| Compound | Symmetry | Method | Result |
|---|---|---|---|
| tetragonal Zr₄In₂N | #141 | DFT-r2SCAN | main component Vzz of the EFG tensor at In 7.25 ×10²¹ V/m²; ηQ(In) 0.93; magnitude of the In quadrupole coupling constant 135 MHz; highest nuclear quadrupole resonance frequency of indium 20.9 MHz; main component Vzz of the EFG tensor at N 2.46 ×10²¹ V/m²; ηQ(N) 0.00 |
| rhombohedral FePd₁₂Cu₆ | #148 | DFT-r2SCAN | main component Vzz of the EFG tensor at Fe -0.18 ×10²¹ V/m²; ηQ(Fe) 0.00; main component Vzz of the EFG tensor at Cu 0.57 ×10²¹ V/m²; ηQ(Cu) 0.80; magnitude of the Cu quadrupole coupling constant 3.04 MHz; highest nuclear quadrupole resonance frequency of copper 1.68 MHz |
| Rb4PuO5 | I4/m | r²SCAN+U | main component Vzz of the EFG tensor at Rb 8.17 ×10²¹ V/m²; ηQ(Rb) 0.89; magnitude of the Rb quadrupole coupling constant 26.4 MHz; highest nuclear quadrupole resonance frequency of rubidium 14.8 MHz |
| monoclinic MgMnAs₂O₇ | #14 | r²SCAN+U | main component Vzz of the EFG tensor at Mg 0.63 ×10²¹ V/m²; ηQ(Mg) 0.97; magnitude of the Mg quadrupole coupling constant 3.04 MHz; highest nuclear quadrupole resonance frequency of magnesium 0.808 MHz; main component Vzz of the EFG tensor at Mn 5.95 ×10²¹ V/m²; ηQ(Mn) 0.09 |
| rhombohedral MgIn(BO₃)₂ | #148 | DFT-r2SCAN | main component Vzz of the EFG tensor at Mg -0.59 ×10²¹ V/m²; ηQ(Mg) 0.00; magnitude of the Mg quadrupole coupling constant 2.81 MHz; highest nuclear quadrupole resonance frequency of magnesium 0.844 MHz; main component Vzz of the EFG tensor at In -2.95 ×10²¹ V/m²; ηQ(In) 0.00 |
| La8CoNi2Ir | P2/m | DFT-r2SCAN | main component Vzz of the EFG tensor at Co -5.90 ×10²¹ V/m²; ηQ(Co) 0.80; magnitude of the Co quadrupole coupling constant 59.9 MHz; highest nuclear quadrupole resonance frequency of cobalt 12.0 MHz; main component Vzz of the EFG tensor at Ni -7.99 ×10²¹ V/m²; ηQ(Ni) 0.60 |
| orthorhombic Fr₂RbCoF₆ | #71 | r²SCAN+U | main component Vzz of the EFG tensor at Co 23.6 ×10²¹ V/m²; ηQ(Co) 0.08; magnitude of the Co quadrupole coupling constant 240 MHz; highest nuclear quadrupole resonance frequency of cobalt 51.3 MHz |
| tetragonal Cs₉GaO₄ | #140 | r²SCAN+rVV10 | main component Vzz of the EFG tensor at Ga -1.08 ×10²¹ V/m²; ηQ(Ga) 0.00; magnitude of the Ga quadrupole coupling constant 4.46 MHz; highest nuclear quadrupole resonance frequency of gallium 2.23 MHz; main component Vzz of the EFG tensor at O 5.20 ×10²¹ V/m²; ηQ(O) 0.14 |
| K3FeTe2O9 | P-3m1 | r²SCAN+U | main component Vzz of the EFG tensor at Fe -0.50 ×10²¹ V/m²; ηQ(Fe) 0.22; main component Vzz of the EFG tensor at Te 5.42 ×10²¹ V/m²; ηQ(Te) 0.11 |
| cubic Tb₃Rh₄Ge₁₃ | #223 | DFT-r2SCAN | main component Vzz of the EFG tensor at Rh 2.65 ×10²¹ V/m²; ηQ(Rh) 0.00 |
| cubic Sr₂NiRuO₆ | #225 | r²SCAN+U | main component Vzz of the EFG tensor at Sr 0.00 ×10²¹ V/m²; main component Vzz of the EFG tensor at Ni 0.00 ×10²¹ V/m²; main component Vzz of the EFG tensor at Ru 0.00 ×10²¹ V/m²; main component Vzz of the EFG tensor at O 6.80 ×10²¹ V/m²; ηQ(O) 0.00; magnitude of the O quadrupole coupling constant 4.21 MHz |
| orthorhombic K₂HoWO₄(PO₄) | #73 | DFT-r2SCAN | main component Vzz of the EFG tensor at K -2.55 ×10²¹ V/m²; ηQ(K) 0.31; magnitude of the K quadrupole coupling constant 3.71 MHz; highest nuclear quadrupole resonance frequency of potassium 1.89 MHz; main component Vzz of the EFG tensor at W 8.02 ×10²¹ V/m²; ηQ(W) 0.76 |
| monoclinic BaAlNbO₅ | #15 | DFT-r2SCAN | main component Vzz of the EFG tensor at Ba 18.7 ×10²¹ V/m²; ηQ(Ba) 0.30; magnitude of the Ba quadrupole coupling constant 107 MHz; highest nuclear quadrupole resonance frequency of barium 54.2 MHz; main component Vzz of the EFG tensor at Al -0.62 ×10²¹ V/m²; ηQ(Al) 0.65 |
| Sc2Ga5Al | Pbam | DFT-r2SCAN | main component Vzz of the EFG tensor at Sc -0.09 ×10²¹ V/m²; ηQ(Sc) 0.26; magnitude of the Sc quadrupole coupling constant 0.462 MHz; highest nuclear quadrupole resonance frequency of scandium 0.098 MHz; main component Vzz of the EFG tensor at Al 1.93 ×10²¹ V/m²; ηQ(Al) 0.13 |
| tetragonal ordered Sr₀.₅Ca₀.₅Au | #123 | DFT-r2SCAN | main component Vzz of the EFG tensor at Sr -2.06 ×10²¹ V/m²; ηQ(Sr) 0.00; magnitude of the Sr quadrupole coupling constant 15.2 MHz; highest nuclear quadrupole resonance frequency of strontium 2.53 MHz; main component Vzz of the EFG tensor at Ca 1.28 ×10²¹ V/m²; ηQ(Ca) 0.00 |
| monoclinic Y₆Ge₃Se₂S | #12 | DFT-r2SCAN | main component Vzz of the EFG tensor at Se -3.04 ×10²¹ V/m²; ηQ(Se) 0.18; main component Vzz of the EFG tensor at S -1.35 ×10²¹ V/m²; ηQ(S) 0.38; magnitude of the S quadrupole coupling constant 2.26 MHz; highest nuclear quadrupole resonance frequency of sulfur 1.16 MHz |